formula	functional	result
Ca(111) on B-ended TiB2(0001) (aluminium diboride structure)	r2SCAN+rVV10	work of interfacial separation per unit area 3.78 J/m²; W_adh (upper limit 2 × metal surface energy) 1.12 J/m²; Young contact angle θY 0 °; interfacial separation 2.02 Å
Y2SiO5 (10-1) on top of Te (10-10)	r2SCAN+rVV10	interface separation energy 0.28 J/m²; minimum distance across the interface d_min 2.71 Å; interface dipole Δ 0.66 eV